Calculated properties

1. amorphous In-Ga-Zn oxide (In:Ga:Zn = 10:1:1), O atom (bonded to 3 In; to 4 In without the defect; 3.17 Å from the defect) at an O vacancy (charge 0; the missing O was bonded to 3 In; nearest metals In at 1.8 Å, In at 2.3 Å, In at 2.3 Å, In at 3.1 Å and In at 3.6 Å): HSE06 on r2SCAN geometries (remark: such values missed their lab check; a learned potential made the glass; it may ionize in a larger cell) electric quadrupole coupling constant C_Q of the O-17 nucleus 2.61 MHz
2. amorphous In-Zn oxide (In:Zn = 1:2), O atom (bonded to 1 In and 3 Zn; 3.41 Å from the defect) at interstitial H (charge +1; as a hydroxyl; nearest metals Zn at 2.4 Å, Zn at 2.6 Å, Zn at 2.6 Å, In at 2.7 Å and Zn at 2.8 Å): r²SCAN (remark: such values missed their lab check; a learned potential made the glass) electric quadrupole coupling constant C_Q of the O-17 nucleus -1.35 MHz, η (EFG) 0.48
3. amorphous In-Ga-O with In:Ga = 3:1, O atom (bonded to 3 In; 3.54 Å from the defect) at an O vacancy (charge 0; the missing O was bonded to 3 In and 1 Ga; nearest metals Ga at 1.6 Å, In at 1.9 Å, In at 2.4 Å, In at 2.5 Å and In at 3.7 Å): r²SCAN (remark: such values missed their lab check; a learned potential made the glass) electric quadrupole coupling constant C_Q of the O-17 nucleus 5.71 MHz, η (EFG) 0.45
4. non-crystalline Ga₂O₃, O atom (neighbours Ga at 1.86 Å (which has 4 O), Ga at 1.91 Å (4 O), Ga at 2.03 Å (5 O); 3.89 Å from the defect) at interstitial H (charge -1; as H on metal; nearest metals Ga at 1.6 Å, Ga at 1.9 Å, Ga at 2.8 Å, Ga at 2.9 Å and Ga at 2.9 Å): r²SCAN (remark: such values missed their lab check; a learned potential made the glass; usually not the lowest form at this charge) electric quadrupole coupling constant C_Q of the O-17 nucleus 5.70 MHz, η (EFG) 0.62
5. a-InGaZnO (In:Ga:Zn = 3:1:1), O atom (bonded to 3 In; 3.98 Å from the defect) at an O vacancy holding one H (charge -1; as H on metal; the missing O was bonded to 2 In and 1 Ga; nearest metals Ga at 1.9 Å, In at 2.2 Å, In at 2.5 Å, In at 3.5 Å and In at 3.7 Å): r²SCAN (remark: such values missed their lab check; a learned potential made the glass; it may ionize in a larger cell; metals trap two of the electrons, and in HSE06 such forms are almost never as stable as charge +1) electric quadrupole coupling constant C_Q of the O-17 nucleus -2.74 MHz, η (EFG) 0.66
6. amorphous In-Ga-Zn oxide (In:Ga:Zn = 3:2:1), O atom (bonded to 2 In and 1 Ga; 3.64 Å from the defect) at interstitial H (charge -1; as H on metal; nearest metals In at 1.7 Å, Zn at 2.8 Å, In at 3.1 Å, Ga at 3.2 Å and Ga at 3.2 Å): HSE06 on r2SCAN geometries (remark: such values missed their lab check; a learned potential made the glass; usually not the lowest form at this charge) electric quadrupole coupling constant C_Q of the O-17 nucleus 5.96 MHz
7. a-InGaZnO (In:Ga:Zn = 1:1:2), O atom (bonded to 1 In, 1 Ga and 1 Zn; 2.95 Å from the defect) at an O vacancy (charge +2; the missing O was bonded to 2 Ga and 1 Zn; nearest metals Ga at 1.7 Å, Zn at 1.9 Å, Ga at 1.9 Å, Zn at 3.3 Å and In at 3.3 Å): r²SCAN (remark: such values missed their lab check; a learned potential made the glass; the structure isn't a minimum in HSE06; includes a lasting rearrangement of the glass) electric quadrupole coupling constant C_Q of the O-17 nucleus 5.41 MHz, η (EFG) 0.42
8. amorphous InGaZnO₄ cooled from the melt at 270 K/ps, O atom (bonded to 1 In and 2 Zn at 1.89 to 2.07 Å), defect-free, melt-quenched sample 7: LAK on r2SCAN geometries (remark: such values missed their lab check; a learned potential made the glass) electric quadrupole coupling constant C_Q of the O-17 nucleus 3.51 MHz
9. a-InGaZnO (In:Ga:Zn = 1:2:1), O atom (bonded to 1 Ga and 2 Zn; 2.51 Å from the defect) at an O vacancy holding one H (charge +1; as H on metal; the missing O was bonded to 1 In, 2 Ga and 1 Zn; nearest metals Ga at 1.8 Å, Ga at 2.1 Å, In at 2.2 Å, Zn at 2.4 Å and Zn at 3.6 Å): LAK on r2SCAN geometries (remark: such values missed their lab check; a learned potential made the glass) electric quadrupole coupling constant C_Q of the O-17 nucleus 3.96 MHz
10. a-InGaZnO (In:Ga:Zn = 4:2:3), O atom (bonded to 1 In and 2 Zn; 3.58 Å from the defect) at an O vacancy (charge 0; the missing O was bonded to 3 In and 1 Zn; nearest metals In at 1.9 Å, In at 2.2 Å, Zn at 2.3 Å, In at 2.3 Å and Zn at 3.2 Å): HSE06 on r2SCAN geometries (remark: such values missed their lab check; a learned potential made the glass; it may ionize in a larger cell) electric quadrupole coupling constant C_Q of the O-17 nucleus 4.21 MHz
11. amorphous Ga-Zn-O with Ga:Zn = 2:1, O atom (bonded to 3 Ga; 3.27 Å from the defect) at interstitial H (charge +1; as a hydroxyl; nearest metals Ga at 2.4 Å, Ga at 2.5 Å, Zn at 2.8 Å, Zn at 2.9 Å and Zn at 3.3 Å): LAK on r2SCAN geometries (remark: such values missed their lab check; a learned potential made the glass; includes a lasting rearrangement of the glass) electric quadrupole coupling constant C_Q of the O-17 nucleus 4.65 MHz
12. amorphous Ga-Zn-O with Ga:Zn = 1:1, O atom (bonded to 3 Ga at 1.84 to 1.96 Å), defect-free, melt-quenched sample 2: r²SCAN (remark: such values missed their lab check; a learned potential made the glass) electric quadrupole coupling constant C_Q of the O-17 nucleus 3.88 MHz, η (EFG) 0.58
13. amorphous In-Ga-Zn oxide (In:Ga:Zn = 1:1:4), O atom (bonded to 4 Zn; 2.82 Å from the defect) at an O vacancy holding one H (charge -1; as H on metal; the missing O was bonded to 1 Ga and 3 Zn; nearest metals Ga at 1.7 Å, Zn at 2.0 Å, Zn at 2.5 Å, Zn at 2.6 Å and Zn at 3.3 Å): r²SCAN (remark: such values missed their lab check; a learned potential made the glass; it may ionize in a larger cell; metals trap two of the electrons, and in HSE06 such forms are almost never as stable as charge +1; includes a lasting rearrangement of the glass; the sign means little, as η is near 1) electric quadrupole coupling constant C_Q of the O-17 nucleus -2.55 MHz, η (EFG) 1
14. amorphous In-Ga-O with In:Ga = 1:1, O atom (bonded to 1 In and 2 Ga; 2.87 Å from the defect) at an O vacancy holding two H (charge 0; as two H on metals; the missing O was bonded to 2 In and 1 Ga; nearest metals Ga at 1.9 Å, In at 2.1 Å, In at 2.2 Å, Ga at 3.6 Å and In at 3.7 Å): LAK on r2SCAN geometries (remark: such values missed their lab check; a learned potential made the glass) electric quadrupole coupling constant C_Q of the O-17 nucleus 5.17 MHz
15. a-InGaZnO (In:Ga:Zn = 2:2:1), O atom (bonded to 1 In, 2 Ga and 1 Zn; 2.91 Å from the defect) at interstitial H (charge -1; as a hydroxyl; nearest metals Ga at 2.4 Å, Zn at 2.6 Å, Zn at 2.6 Å, In at 2.8 Å and Ga at 2.9 Å): r²SCAN (remark: such values missed their lab check; a learned potential made the glass; it may ionize in a larger cell; metals trap two of the electrons, and in HSE06 such forms are almost never as stable as charge +1) electric quadrupole coupling constant C_Q of the O-17 nucleus 2.79 MHz, η (EFG) 0.62
16. amorphous In-Zn-O with In:Zn = 1:1, O atom (bonded to 2 In and 2 Zn; 2.95 Å from the defect) at an O vacancy holding one H (charge +1; as H on metal; the missing O was bonded to 2 In and 1 Zn; nearest metals Zn at 1.9 Å, In at 1.9 Å, In at 2.1 Å, Zn at 3.4 Å and Zn at 3.5 Å): LAK on r2SCAN geometries (remark: such values missed their lab check; a learned potential made the glass) electric quadrupole coupling constant C_Q of the O-17 nucleus 1.47 MHz
17. amorphous Ga-Zn-O with Ga:Zn = 1:5, O atom (bonded to 1 Ga and 2 Zn at 1.79 to 1.96 Å), defect-free, melt-quenched sample 2: r2SCAN with semicore states (remark: such values missed their lab check; a learned potential made the glass) electric quadrupole coupling constant C_Q of the O-17 nucleus -4.58 MHz
18. a-InGaZnO (In:Ga:Zn = 2:1:2), O atom (bonded to 3 In and 1 Zn; 2.59 Å from the defect) at interstitial H (charge -1; as a hydroxyl; nearest metals Ga at 2.3 Å, In at 2.4 Å, Zn at 2.7 Å, In at 2.7 Å and Zn at 2.8 Å): LAK on r2SCAN geometries (remark: such values missed their lab check; a learned potential made the glass; it may ionize in a larger cell; metals trap two of the electrons, and in HSE06 such forms are almost never as stable as charge +1) electric quadrupole coupling constant C_Q of the O-17 nucleus 2.19 MHz
19. a-InGaZnO (In:Ga:Zn = 2:1:1), O atom (bonded to 3 In; 3.99 Å from the defect) at interstitial H (charge -1; as a hydroxyl; nearest metals Ga at 2.4 Å, Zn at 2.5 Å, In at 2.6 Å, Zn at 2.7 Å and Ga at 3.1 Å): LAK on r2SCAN geometries (remark: such values missed their lab check; a learned potential made the glass; metals trap two of the electrons, and in HSE06 such forms are almost never as stable as charge +1; includes a lasting rearrangement of the glass; the sign means little, as η is near 1) electric quadrupole coupling constant C_Q of the O-17 nucleus 4.68 MHz
20. amorphous In-Zn-O with In:Zn = 1:5, O atom (bonded to 4 Zn; 3.27 Å from the defect) (the higher in coupling of 2 such) at an O vacancy (charge +2; the missing O was bonded to 4 Zn; nearest metals Zn at 1.9 Å, Zn at 2.3 Å, Zn at 2.3 Å, Zn at 2.6 Å and Zn at 3.1 Å): r²SCAN (remark: such values missed their lab check; a learned potential made the glass) electric quadrupole coupling constant C_Q of the O-17 nucleus -1.46 MHz, η (EFG) 0.74
21. a-InGaZnO (In:Ga:Zn = 1:4:1), O atom (bonded to 3 Ga; 3.14 Å from the defect) at an O vacancy (charge +2; the missing O was bonded to 1 In and 2 Ga; nearest metals Ga at 1.7 Å, Ga at 2.1 Å, In at 2.8 Å, Zn at 3.0 Å and Ga at 3.4 Å): LAK on r2SCAN geometries (remark: such values missed their lab check; a learned potential made the glass) electric quadrupole coupling constant C_Q of the O-17 nucleus 3.65 MHz
22. amorphous In-Ga-Zn oxide (In:Ga:Zn = 1:3:2), O atom (bonded to 1 In, 1 Ga and 1 Zn; 2.51 Å from the defect) at an O vacancy holding one H (charge +1; as H on metal; the missing O was bonded to 3 Ga; nearest metals Ga at 1.7 Å, Ga at 1.9 Å, Ga at 2.0 Å, Zn at 3.5 Å and Zn at 3.5 Å): HSE06 on r2SCAN geometries (remark: such values missed their lab check; a learned potential made the glass) electric quadrupole coupling constant C_Q of the O-17 nucleus 5.90 MHz
23. a-InGaZnO (In:Ga:Zn = 3:1:2), O atom (bonded to 4 Zn at 1.91 to 2.21 Å), defect-free, melt-quenched sample 1: LAK on r2SCAN geometries (remark: such values missed their lab check; a learned potential made the glass; the sign means little, as η is near 1) electric quadrupole coupling constant C_Q of the O-17 nucleus 2.17 MHz
24. amorphous In-Zn-O with In:Zn = 1:3, O atom (bonded to 1 In and 3 Zn; 3.06 Å from the defect) at interstitial H (charge +1; as a hydroxyl; nearest metals Zn at 2.4 Å, Zn at 2.4 Å, Zn at 2.5 Å, Zn at 2.9 Å and Zn at 2.9 Å): LAK on r2SCAN geometries (remark: such values missed their lab check; a learned potential made the glass) electric quadrupole coupling constant C_Q of the O-17 nucleus 0.86 MHz